Calculated properties

## CuIn₅Se₈ (space group No. 111)
r²SCAN+rVV10 and r²SCAN results
strongest infrared line: 161 cm-1
strongest infrared line's intensity: 417 km/mol
total infrared intensity: 2360 km/mol
highest polar longitudinal frequency: 236 cm-1

## Ag₂MgSiSe₃S (space group No. 8)
DFT (r2SCAN) results
strongest infrared line: 469 cm-1
strongest infrared line's intensity: 560 km/mol
total infrared intensity: 2208 km/mol
highest polar longitudinal frequency: 496 cm-1

## Ca₂ZrSe₄ (space group No. 55)
r²SCAN+rVV10 and r²SCAN results
strongest infrared line: 188 cm-1
strongest infrared line's intensity: 725 km/mol
total infrared intensity: 3137 km/mol
highest polar longitudinal frequency: 270 cm-1

## β-LiGaO₂
DFT (r2SCAN) results
strongest infrared line: 522 cm-1
strongest infrared line's intensity: 388 km/mol
total infrared intensity: 2051 km/mol
highest polar longitudinal frequency: 777 cm-1

## Mn2Ga2S5 (space group P-3m1)
r²SCAN+rVV10 and PBEsol+U results
strongest infrared line: 279 cm-1
strongest infrared line's intensity: 1002 km/mol
total infrared intensity: 2949 km/mol
highest polar longitudinal frequency: 448 cm-1

## SrCaMnSe₃ (space group No. 63)
r²SCAN+rVV10 and HSE06 results
strongest infrared line: 186 cm-1
strongest infrared line's intensity: 313 km/mol
total infrared intensity: 1209 km/mol
highest polar longitudinal frequency: 269 cm-1

## Sr₂ZnAsN (space group No. 11)
DFT (r2SCAN) results
strongest infrared line: 579 cm-1
strongest infrared line's intensity: 1245 km/mol
total infrared intensity: 3350 km/mol
highest polar longitudinal frequency: 644 cm-1

## MoO₃ (space group No. 173)
DFT (r2SCAN) results
strongest infrared line: 714 cm-1
strongest infrared line's intensity: 3572 km/mol
total infrared intensity: 6390 km/mol
highest polar longitudinal frequency: 939 cm-1

## RbCaSb (space group No. 129)
r²SCAN+rVV10 and r²SCAN results
strongest infrared line: 171 cm-1
strongest infrared line's intensity: 270 km/mol
total infrared intensity: 386 km/mol
highest polar longitudinal frequency: 199 cm-1

## TbBi2O4Br (space group P4/mmm)
DFT (r2SCAN) results
strongest infrared line: 269 cm-1
strongest infrared line's intensity: 4567 km/mol
total infrared intensity: 7037 km/mol
highest polar longitudinal frequency: 534 cm-1

## monoclinic Mg₂B₂O₅
DFT (r2SCAN) results
strongest infrared line: 1419 cm-1
strongest infrared line's intensity: 1680 km/mol
total infrared intensity: 6806 km/mol
highest polar longitudinal frequency: 1571 cm-1

## monoclinic V₂O₃
r²SCAN+U and HSE06 results
strongest infrared line: 490 cm-1
strongest infrared line's intensity: 1079 km/mol
total infrared intensity: 5047 km/mol
highest polar longitudinal frequency: 767 cm-1

## YSnF₇ (space group No. 4)
DFT (r2SCAN) results
strongest infrared line: 563 cm-1
strongest infrared line's intensity: 374 km/mol
total infrared intensity: 2582 km/mol
highest polar longitudinal frequency: 646 cm-1

## Dy3CuSiS7 (space group P63)
DFT (r2SCAN) results
strongest infrared line: 259 cm-1
strongest infrared line's intensity: 1237 km/mol
total infrared intensity: 4956 km/mol
highest polar longitudinal frequency: 574 cm-1

## BaAg₂MgV₂O₈ (space group No. 147)
DFT (r2SCAN) results
strongest infrared line: 782 cm-1
strongest infrared line's intensity: 4600 km/mol
total infrared intensity: 9605 km/mol
highest polar longitudinal frequency: 930 cm-1

## Hf₃ZrO₈ (space group No. 121)
DFT (r2SCAN) results
strongest infrared line: 458 cm-1
strongest infrared line's intensity: 6000 km/mol
total infrared intensity: 13169 km/mol
highest polar longitudinal frequency: 730 cm-1

## KH₇C₃O₃ (space group No. 12)
r²SCAN+rVV10 and r²SCAN results
strongest infrared line: 2267 cm-1
strongest infrared line's intensity: 5170 km/mol
total infrared intensity: 10923 km/mol
highest polar longitudinal frequency: 2956 cm-1

## CaBiO2Cl (space group P21/m)
DFT (r2SCAN) results
strongest infrared line: 305 cm-1
strongest infrared line's intensity: 1281 km/mol
total infrared intensity: 3057 km/mol
highest polar longitudinal frequency: 621 cm-1

## Ho₂ZnS₄ (space group No. 62)
DFT (r2SCAN) results
strongest infrared line: 202 cm-1
strongest infrared line's intensity: 651 km/mol
total infrared intensity: 3065 km/mol
highest polar longitudinal frequency: 368 cm-1

## FeSb2F8 (space group P-1)
r²SCAN+U+rVV10 and HSE06 results
strongest infrared line: 348 cm-1
strongest infrared line's intensity: 827 km/mol
total infrared intensity: 3951 km/mol
highest polar longitudinal frequency: 602 cm-1

## Mg7Si8O22(O2) (space group C2/m)
DFT (r2SCAN) results
strongest infrared line: 985 cm-1
strongest infrared line's intensity: 3859 km/mol
total infrared intensity: 25605 km/mol
highest polar longitudinal frequency: 1180 cm-1

## PbAl2S4 (space group Cccm)
DFT (r2SCAN) results
strongest infrared line: 396 cm-1
strongest infrared line's intensity: 807 km/mol
total infrared intensity: 3586 km/mol
highest polar longitudinal frequency: 513 cm-1

## NaLiYb2F8 (space group Cmcm)
r²SCAN and HSE06 results
strongest infrared line: 322 cm-1
strongest infrared line's intensity: 304 km/mol
total infrared intensity: 3127 km/mol
highest polar longitudinal frequency: 598 cm-1

## NiTeO4 (space group P21/c)
r²SCAN+U and HSE06 results
strongest infrared line: 645 cm-1
strongest infrared line's intensity: 629 km/mol
total infrared intensity: 4020 km/mol
highest polar longitudinal frequency: 786 cm-1

## SrMo₂O₅(SeO₃)₂ (space group No. 2)
r²SCAN+rVV10 and r²SCAN results
strongest infrared line: 685 cm-1
strongest infrared line's intensity: 3314 km/mol
total infrared intensity: 14259 km/mol
highest polar longitudinal frequency: 991 cm-1

## C₂₀H₁₀CoN₁₂ (space group No. 2)
r²SCAN+rVV10 and HSE06 results
strongest infrared line: 3126 cm-1
strongest infrared line's intensity: 7239 km/mol
total infrared intensity: 13897 km/mol
highest polar longitudinal frequency: 3209 cm-1

## Li2CeP2 (space group P-3m1)
DFT (r2SCAN) results
strongest infrared line: 316 cm-1
strongest infrared line's intensity: 1419 km/mol
total infrared intensity: 3527 km/mol
highest polar longitudinal frequency: 410 cm-1

## CaWO₄ (space group No. 88)
DFT (r2SCAN) results
strongest infrared line: 794 cm-1
strongest infrared line's intensity: 1835 km/mol
total infrared intensity: 4108 km/mol
highest polar longitudinal frequency: 903 cm-1

## MgW₂O₆ (space group No. 31)
r²SCAN+U and HSE06 results
strongest infrared line: 621 cm-1
strongest infrared line's intensity: 2820 km/mol
total infrared intensity: 15419 km/mol
highest polar longitudinal frequency: 866 cm-1

## RbIO₂F₂ (space group No. 29)
DFT (r2SCAN) results
strongest infrared line: 796 cm-1
strongest infrared line's intensity: 401 km/mol
total infrared intensity: 1781 km/mol
highest polar longitudinal frequency: 858 cm-1

## BaGa2B2O7 (space group Cmcm)
DFT (r2SCAN) results
strongest infrared line: 1332 cm-1
strongest infrared line's intensity: 2589 km/mol
total infrared intensity: 8837 km/mol
highest polar longitudinal frequency: 1442 cm-1

## GaWMoO₆ (space group No. 7)
r²SCAN+U and HSE06 results
strongest infrared line: 379 cm-1
strongest infrared line's intensity: 1533 km/mol
total infrared intensity: 12180 km/mol
highest polar longitudinal frequency: 821 cm-1